[r²SCAN on HSE06 geometries] orthorhombic HfO₂ (space group Pca2₁, no. 29), complex of hydrogen at an interstitial site and a substitutional aluminum impurity at the hafnium site, charge -1, spin 1/2, about C1 symmetry, nucleus: Hf with 7 O at 2.05 to 2.44 Å, with the most spin (remark: hardly checked against measurements for such a metal; this charge is never the stable one; the electron may be partly the host's own; the orbital term is left out, and may be large; the isotropic part lacks core polarization): ¹⁷⁷Hf isotropic hyperfine parameter a_iso = -7.65 MHz, ¹⁷⁷Hf dipolar HFC A_dip (A∥ = A_iso + 2A_dip) = 4.86 MHz